We ran HSE12s on an In_Sb center in Ca5Sb3 (P63/mcm) (1 in 12) and found that its electronic DOS in a window of about ±0.4 eV centered on the Fermi energy is 0.226 states/eV per atom.

When an O_i× center in BaNbP2O8 (C2/m) (36-atom cell) is calculated with r²SCAN, the electronic DOS in a window of about ±0.4 eV centered on the Fermi energy is 0.175 states/eV per atom.

We ran r²SCAN on Ca4LaY3Te7S (P1) (close pair) and found that its electronic DOS in a window of about ±0.4 eV centered on the Fermi energy is 0.411 states/eV per atom and its pair interaction energy E_int (negative values indicate attraction) is -0.140 eV.

When YScPd2 (Immm) is calculated with optB88-vdW, the electronic DOS in a window of about ±0.4 eV centered on the Fermi energy is 0.716 states/eV per atom.

We ran HSE12s on a S_O center in La5Si3O (Fmmm) (1 in 4) (remark: doubtful: the cells may differ in a second way, such as a distortion that only some of them made, so their differences needn't come from the stated change) and found that its electronic DOS in a window of about ±0.4 eV centered on the Fermi energy is 0.654 states/eV per atom.

When a Si_Sn center (site 1 of 3) in MgMn6Sn6 (P6/mmm) (5.56% Si) is calculated with r²SCAN, the electronic DOS in a window of about ±0.4 eV centered on the Fermi energy is 0.523 states/eV per atom, the spin polarization ratio near the Fermi energy is -12.88 %, the total spin moment ms of the cell is 48.51 Bohr magnetons and the maximum site-projected spin moment is 2.921 Bohr magnetons.

We ran MS1 on Fe substituting for V (site 2 of 2) in V2Ir3Pt3 (P-6m2) (1 in 6) (remark: doubtful: the cells may be in different spin or electronic states, so their differences needn't come from the stated change) and found that its electronic DOS in a window of about ±0.4 eV centered on the Fermi energy is 0.708 states/eV per atom.

When a Li_Ru center in orthorhombic ruthenium diboride (1 in 8) is calculated with r²SCAN, the electronic DOS in a window of about ±0.4 eV centered on the Fermi energy is 0.226 states/eV per atom.